| crystal | space group | system | theory | result |
|---|---|---|---|---|
| Al2TeSe4 | I4/m | at 1 GPa | DFT (PBEsol) | lowest optical phonon at the zone centre (negative if imaginary) 94.73 cm⁻¹; mean lattice thermal conductivity at 300 K 4.602 W/(m K); lattice thermal conductivity across the c axis at 300 K 4.044 W/(m K); lattice thermal conductivity along the c axis at 300 K 5.718 W/(m K); mean lattice thermal conductivity at 300 K with a single isotope of each element 4.731 W/(m K) |
| trigonal Cd3MgS3Se | P3m1 | pressure: 1 GPa | PET-MAD-S 1.6 (machine-learned potential) | lowest optical phonon at the zone centre (negative if imaginary) 30.94 cm⁻¹ |
| tetragonal Pd3W | I4/mmm | +2% strain applied along the [110] axis | hybrid DFT (HSE06) | lowest optical phonon at the zone centre (negative if imaginary) 106.9 cm⁻¹ |
| monoclinic HgSe4Sn2Zn | C2/m | - | DFT (LDA) | lowest optical phonon at the zone centre (negative if imaginary) 49.54 cm⁻¹ |